We ran HSE on LiCuAl2Se4 (I-4) and found that its computed VBM–CBM gap is 2.99 eV.